First-principles data

Crystal, Symmetry, Theory, Result
KCuS, "P21/m, #11", HSE06, E_form -0.88 eV/atom
YIO4, "Pc, #7", HSE06, V/N 13.3 Å³/atom
MgIn2S4, "I-4, #82", r2SCAN, electron effective mass m* 0.28 m_0
YAgAl2, "R-3m, #166", linear response in PBEsol, λ 0.42